| Formula | Space group | Theory | Bulk modulus [GPa] |
|---|---|---|---|
| SiSO | I212121 | MACE-MPA-0 (machine-learned potential) | 34 |
| Zr2TiPt4Si4 | Immm | r2SCAN | 195 |
| SrBaCaNSb | Pmmm | vdW-DF2 | 43 |
| magnesium scandium selenide | P-42m | PBEsol | 27 |
| SnGe3Si3C | Pm | SevenNet-l3i5 (machine-learned potential) | 74 |
| Mn3Ni | P63/mmc | PET-OMat-S (machine-learned potential) | 112 |
| Zr2TiGe2 | P4/mbm | PBEsol | 139 |
| Nb6SnPb | Pm-3 | PET-OMat-S (machine-learned potential) | 140 |